a Si dangling bond (backed by two O and one Si) near the interface of SiO2 on Si0.75Ge0.25(110) strained to Si, 1.4 Å into the amorphous SiO2 from interface 1, total charge 0, reaction: Si-Cl + H2O → Si-OH + HCl by r2SCAN (remark: one path at one site in one model; a higher saddle may be missing; not checked against measurements) -> energy of the transition state relative to the neutral passivated site alone and H2O in the gas 0.76 eV